Computed values

r2SCAN+rVV10 run on monoclinic RbK3Au2Sb2 (Pm) finished: average volume of rubidium atoms by Bader partitioning = 29.8 Å^3, average volume of potassium atoms by Bader partitioning = 23.9 Å^3, average volume of gold atoms by Bader partitioning = 36.4 Å^3, average volume of antimony atoms by Bader partitioning = 48.0 Å^3
r2SCAN+U run on Ba2FeHfO6 (Fm-3m) finished: volume scaling exponent of the magnetic moment = 0.42, bulk modulus B = 153 GPa